First-principles data

We ran RPBE on Mn at the (11-24)[1-100] symmetric tilt grain boundary in hcp Ru (one solute atom per 0.65 nm²) (remark: the same calculation in r2SCAN missed its lab check) and found that its E_seg at the most favorable segregation site, relative to a substitutional site in bulk Ru (negative if bound) is -0.20 eV.